## ScInS3, neutral S vacancy (next to 2 In and 1 Sc) in a sheet, 20-atom cell
r2SCAN results
remark: doubtful
electron affinity: 4.9 eV